Formula & Case & Functional & Remark & Isotropic ¹¹B hyperfine coupling a [MHz] & Axial ¹¹B hyperfine coupling b (A∥ = a + 2b) [MHz] \\
\hline
hexagonal BN & B-on-N antisite defect neighboring a B-on-N antisite defect, at the measured lattice, charge -1, spin 1/2, about Cs symmetry, nucleus: B with 1 N at 1.38 Å and 2 B at 1.56 Å, 1.56 Å from the atom with the most spin & r2SCAN on HSE06 geometries & in a test radical the isotropic part was over 25% off the all-electron value & -14.0 & 6.47 \\